DFT results

With r²SCAN, we obtain for ScPt2Ga (P4/mmm) (remark: without LO-TO splitting) a highest phonon wavenumber at q = 0 (without LO–TO splitting) of 301 cm^-1.
Calculations on C24H12B2N4S4 (P-1) (pressurized to 1.5 GPa) with HSE06+D3(BJ) (remark: without LO-TO splitting) yield a highest phonon wavenumber at q = 0 (without LO–TO splitting) of 3255 cm^-1.